DFT results

With r2SCAN meta-GGA, we obtain for NaMg2Hf2Ta11 [P4/mmm] a B_0 of 82 GPa.